Simulation summary

Calculations on RhAsSe in P213, cubic with DFT-r2SCAN yield a frequency of the strongest IR mode of 274 cm⁻¹, an integrated intensity of the strongest infrared absorption band of 405 km/mol, a ΣI_IR of 686 km/mol and a largest ωLO among the polar modes of 290 cm⁻¹.

Calculations on SrNb2O4 in Pbcm with DFT-r2SCAN yield a frequency of the strongest IR mode of 633 cm⁻¹, an integrated intensity of the strongest infrared absorption band of 644 km/mol, a ΣI_IR of 2927 km/mol and a largest ωLO among the polar modes of 702 cm⁻¹.

Calculations on lanthanum heptatantalate in P-6c2, hexagonal with DFT-r2SCAN yield a frequency of the strongest IR mode of 270 cm⁻¹, an integrated intensity of the strongest infrared absorption band of 6421 km/mol, a ΣI_IR of 46799 km/mol and a largest ωLO among the polar modes of 991 cm⁻¹.

With DFT-r2SCAN, we obtain for pentacalcium trialuminate in Cmc21, orthorhombic a frequency of the strongest IR mode of 751 cm⁻¹, an integrated intensity of the strongest infrared absorption band of 2113 km/mol, a ΣI_IR of 15747 km/mol and a largest ωLO among the polar modes of 945 cm⁻¹.

Calculations on La2CuSbS5 in Ima2, orthorhombic with DFT-r2SCAN yield a frequency of the strongest IR mode of 144 cm⁻¹, an integrated intensity of the strongest infrared absorption band of 817 km/mol, a ΣI_IR of 4918 km/mol and a largest ωLO among the polar modes of 354 cm⁻¹.

Calculations on Sr2PdIrO6 in C2/m, monoclinic with r2SCAN and HSE06 yield a frequency of the strongest IR mode of 596 cm⁻¹, an integrated intensity of the strongest infrared absorption band of 2176 km/mol, a ΣI_IR of 9516 km/mol and a largest ωLO among the polar modes of 725 cm⁻¹.

Calculations on LiV2O5 in Pmn21, orthorhombic with r2SCAN+U and HSE06 yield a frequency of the strongest IR mode of 594 cm⁻¹, an integrated intensity of the strongest infrared absorption band of 2455 km/mol, a ΣI_IR of 6403 km/mol and a largest ωLO among the polar modes of 1079 cm⁻¹.

With r2SCAN+U and HSE06, we obtain for Ag5Ni2F12 in C2/m, monoclinic a frequency of the strongest IR mode of 373 cm⁻¹, an integrated intensity of the strongest infrared absorption band of 1587 km/mol, a ΣI_IR of 3920 km/mol and a largest ωLO among the polar modes of 478 cm⁻¹.

With DFT-r2SCAN, we obtain for Y2Be2GeO7 in P-421m, tetragonal a frequency of the strongest IR mode of 913 cm⁻¹, an integrated intensity of the strongest infrared absorption band of 1233 km/mol, a ΣI_IR of 9075 km/mol and a largest ωLO among the polar modes of 1023 cm⁻¹.

Calculations on Na5NpO6 in C2/m, monoclinic with DFT-r2SCAN yield a frequency of the strongest IR mode of 519 cm⁻¹, an integrated intensity of the strongest infrared absorption band of 1197 km/mol, a ΣI_IR of 5118 km/mol and a largest ωLO among the polar modes of 683 cm⁻¹.

With DFT-r2SCAN, we obtain for podlesnoite (BaCa2(CO3)2F2) a frequency of the strongest IR mode of 1484 cm⁻¹, an integrated intensity of the strongest infrared absorption band of 2219 km/mol, a ΣI_IR of 6684 km/mol and a largest ωLO among the polar modes of 1567 cm⁻¹.

Calculations on C2H14F2Fe2N2O10S2 in P-1, triclinic with r2SCAN+U+rVV10 and HSE06 yield a frequency of the strongest IR mode of 3137 cm⁻¹, an integrated intensity of the strongest infrared absorption band of 2612 km/mol, a ΣI_IR of 20468 km/mol and a largest ωLO among the polar modes of 3634 cm⁻¹.

With r2SCAN+rVV10 and r2SCAN, we obtain for CuInGeSe4 in I-4 a frequency of the strongest IR mode of 209 cm⁻¹, an integrated intensity of the strongest infrared absorption band of 326 km/mol, a ΣI_IR of 1011 km/mol and a largest ωLO among the polar modes of 282 cm⁻¹.

Calculations on Sr2CaWO6 in P21/c with DFT-r2SCAN yield a frequency of the strongest IR mode of 568 cm⁻¹, an integrated intensity of the strongest infrared absorption band of 1267 km/mol, a ΣI_IR of 10161 km/mol and a largest ωLO among the polar modes of 729 cm⁻¹.

With r2SCAN+rVV10 and r2SCAN, we obtain for PS3F in Pc, monoclinic a frequency of the strongest IR mode of 463 cm⁻¹, an integrated intensity of the strongest infrared absorption band of 301 km/mol, a ΣI_IR of 1192 km/mol and a largest ωLO among the polar modes of 879 cm⁻¹.

With r2SCAN+rVV10 and r2SCAN, we obtain for In7GaP8 in F-43m, cubic a frequency of the strongest IR mode of 305 cm⁻¹, an integrated intensity of the strongest infrared absorption band of 5655 km/mol, a ΣI_IR of 6210 km/mol and a largest ωLO among the polar modes of 350 cm⁻¹.